Computed values

[r²SCAN] tetragonal uranium aluminum germanide UAlGe2 (P4/mmm, tetragonal): crystal density = 8.97 g/cc, energy above the lowest-energy combination of other phases = -25 meV atom⁻¹, energy of cohesion = 4.56 eV atom⁻¹, DOS(E_F) = 0.61 per eV per atom
[G0W0 from r²SCAN, with the vacuum from r²SCAN] YVO4 (I41/amd), (100) surface, against: water: G₀W₀ ionisation potential (IP) = 9.00 eV, G0W0 electron affinity = 3.79 eV
[r²SCAN+rVV10] monoclinic calcium manganese iodide CaMnI4 (C2/m, monoclinic): crystal density = 4.53 g/cc, energy above the lowest-energy combination of other phases = 18 meV atom⁻¹, energy of cohesion = 3.23 eV atom⁻¹
[r²SCAN] hexagonal ZrCoGa intermetallic (P-62m, hexagonal): shear modulus of elasticity = 73 GPa, Young's modulus = 186 GPa
[r²SCAN] langasite-type La3Ga5HfO14: crystal density = 6.29 g/cc, energy above the lowest-energy combination of other phases = 4 meV atom⁻¹, energy of cohesion = 6.00 eV atom⁻¹
[r²SCAN] Hf2InN (P63/mmc): minimum swap energy ΔE_swap over pairs of unlike atoms = 3.48 eV
[r²SCAN] tetragonal tantalum silicide Ta3Si2 (P4/mbm, tetragonal), (221) facet: specific surface energy = 2.24 J/m2
[r²SCAN] orthorhombic copper germanide Cu7Ge (Pmmn, orthorhombic), (001) facet: specific surface energy = 0.92 J/m2
[HSE06] tetragonal Ba16Hf3Ti12SnO48 (I4mm, tetragonal): net spin moment = 0.00 Bohr magnetons per atom
[r²SCAN] La2MgCu2 (P4/mbm), (110) surface: electron work function = 3.18 eV
[the study of doping limits (r²SCAN+rVV10, against HSE06's band edges)] triclinic CdGe2O5 (P-1, triclinic): depth of the n-type pinning level below the bottom of the conduction band = -0.67 eV, p-type doping limit relative to the valence band maximum = 1.20 eV, lower of the two doping limits, each measured into the gap from its band edge = -0.67 eV
[PBEsol] orthorhombic Cu2ZnSiSe4 (Pmn2_1, orthorhombic): net spin moment = 0.00 Bohr magnetons per atom
[HSE06] cubic copper vanadium selenide Cu3VSe4 (P-43m, cubic): computed E_g^dir = 2.01 eV, computed band gap including spin-orbit coupling = 1.69 eV
[BEEF-vdW, on RPBE's structures] monoclinic calcium nickel silicide CaNiSi (P2_1/c, monoclinic), (100) facet: adsorption energy ΔE_O calculated with the BEEF-vdW functional = -2.11 eV, adsorption energy ΔE_C calculated with the BEEF-vdW functional = 2.20 eV, BEEF-vdW adsorption energy of C relative to that of O = 4.31 eV
[r²SCAN] MgSeO3 (Pnma): net spin moment = 0.00 Bohr magnetons per atom
[r²SCAN] Ca4OsN4 (P-1): net spin moment = 0.00 Bohr magnetons per atom